Computed values

HSE06 predicts that O vacancy with added H near the amorphous ZrO₂/amorphous Al₂O₃ interface (distance from interface 1 into the amorphous ZrO₂: 5.4 Å) (remark: one site in one model; the glass itself may hold the carrier; includes a wider rearrangement of the stack; its depth differs with its charge; this method missed its lab check) has a (+1/-1) charge transition level above the a-ZrO₂ VBM of 4.34 eV.